DFT results

Crystal & Case & Method & Remark & Net s spin on the atom (in its PAW sphere) [electrons] & Net p spin on the atom (in its PAW sphere) [electrons] & Net d spin on the atom (in its PAW sphere) [electrons] \\
\hline
a-InGaZnO$_4$ (cooling rate 3 K/ps) & In atom (neighbours O at 2.07, 2.07, 2.11, 2.22 and 2.27 Å; nearest metal Zn at 3.18 Å; 3.2 Å from the defect) at interstitial H (charge 0; as H on metal; nearest metals Zn at 1.7 Å, Zn at 1.7 Å, Ga at 2.8 Å, In at 3.1 Å and In at 3.2 Å) & HSE06 on r2SCAN geometries & a learned potential made the glass; the structure isn't a minimum in HSE06; this form is never the stable one in HSE06 & -0.002 & -0.002 & 0.001 \\